With transition-state theory on r²SCAN+rVV10 (no better than guessing on published processes), we obtain for the initial uptake of bis(ethylcyclopentadienyl)ruthenium with no inhibitor on uncovered Ru(0001) vs. GaN(0001) with fractional coverages of 0.75 for OH and 0.25 for H2O on the outermost Ga sites (precursor gas at 10 Pa) (remark: this method missed its lab check on sticking probabilities; first steps on ideal surfaces, not a film's selectivity; the slab has a lower form; this approach missed its lab check on selectivity; uptake on GaN may be too low; uptake on Ru(0001) may be too high) a log10 of the uptake rate on Ru(0001) over that on GaN (150 °C) of 25.5, a log10 of the uptake rate on Ru(0001) over that on GaN (250 °C) of 21.7 and a log10 of the uptake rate on Ru(0001) over that on GaN (350 °C) of 19.0.